Crystal, Symmetry, System, Functional, Remark, Result, expt.
Co1 Pd2 Si6, P3̄m1, fixed CoNi₂Si₆ cell, GGA-PBEsol, -, basal-plane resistivity due to electron-phonon scattering at 300 K 10.88 μΩ·cm; phonon-limited resistivity along the c axis at 300 K 15.35 μΩ·cm; electron-phonon coupling constant λ 0.255; electron mean free path (EMFP) at 300 K 18.42 nm, -
Cd1 Cu2 S4 Si1, Pmn2₁, fixed MnCu₂SiS₄ cell, HSE, -, calculated bandgap 2.5 eV, "unstrained Cd1 Cu2 S4 Si1 (wurtz-stannite, Pmn21): band gap 2.45 eV (300 K, indirect)"
S2 Te2 V1 W1, P3m1, fixed NbWS₂Te₂ cell, r²SCAN, -, net magnetic moment μ 0.2 μ_B/atom, -
Al1 As2 Ga1, Pmm2, -, LDA, -, formation enthalpy -0.4 eV/atom, -
CuInSiSe4, I-4, -, LDA, -, formation enthalpy -0.4 eV/atom, -
Ti1 V1, P2₁/m, -, PET-OMat-S (machine-learned potential), without LO-TO splitting, highest optical phonon frequency at Γ 228 1/cm, -
Co2 Ni1 Pd1 Zr8, P422, -, HSE, -, atomic volume 19 Å³/atom, -
Hg1 In2 Se2 Te2, P2, -, r2SCAN+D3(BJ), -, atomic volume 32 Å³/atom, -